Calculated properties

With r²SCAN+rVV10, we obtain for Cu5/(NH2 + H)/Si(100)-(2×1) (one pair on each dimer, all NH2 on the same side of the row) (remark: this method missed its lab check; reactions weren't searched for, so a lower one may exist) a relative energy of the surface-bond-cleaving geometry versus the lowest-lying intact geometry of -0.91 eV. With GGA-PBEsol, we obtain for a 4-atom Pt cluster on θ-TaN(0001) with a full layer of NH in the sites of the next N (remark: an idealized termination; the same calculation in r2SCAN+rVV10 missed its lab check; reactions weren't searched for, so a lower one may exist) a relative energy of the surface-bond-cleaving geometry versus the lowest-lying intact geometry of -2.47 eV.